Calculated properties

According to DFT (r2SCAN), an O atom (bonded to 1 In, 2 Ga and 1 Zn; 2.76 Å from the defect) at interstitial H (charge -1; as a hydroxyl; nearest metals Zn at 2.4 Å, Ga at 2.5 Å, Ga at 2.5 Å, Ga at 2.6 Å and Zn at 3.3 Å) in amorphous In-Ga-Zn oxide (In:Ga:Zn = 2:1:3) (remark: not checked against measurements; a learned potential made the glass; metals trap two of the electrons, and in HSE06 such forms are almost never as stable as charge +1; includes a lasting rearrangement of the glass; without the cell's charged background, about 0.2 eV higher per unit of positive charge; with the core hole its sign may differ) has an initial-state O 1s binding energy relative to the average for oxygen in the defect-free film of 0.58 eV and a ΔEB(O 1s, initial state) with respect to the same site in the defect-free cell of -0.37 eV.

According to DFT (r2SCAN), an O atom (of a hydroxyl; neighbours Zn at 2.06 Å (which has 5 O), Zn at 2.08 Å (4 O), Ga at 2.09 Å (5 O); H at 0.974 Å; 0.97 Å from the defect) at interstitial H (charge -1; as a hydroxyl; nearest metals Zn at 2.5 Å, Ga at 2.6 Å, Ga at 2.6 Å, Zn at 2.7 Å and Zn at 2.9 Å) in amorphous Ga-Zn oxide (Ga:Zn = 1:1) (remark: not checked against measurements; a learned potential made the glass; metals trap two of the electrons; without the cell's charged background, about 0.2 eV higher per unit of positive charge; with the core hole its sign may differ) has an initial-state O 1s binding energy relative to the average for oxygen in the defect-free film of 0.12 eV and a ΔEB(O 1s, initial state) with respect to the same site in the defect-free cell of 0.49 eV.